Task: estimate the r2SCAN+rVV10 result for Li2Cu2HfTe4 (space group C2/m).
Answer: product of resistivity and electron mean free path along the least favourable axis 616 ×10⁻¹⁶ Ω m²

Q: What does r2SCAN+rVV10 give for orthorhombic Sc₃Bi₂As (space group Fddd)?
A: The product of resistivity and electron mean free path along the least favourable axis is 48.3 ×10⁻¹⁶ Ω m².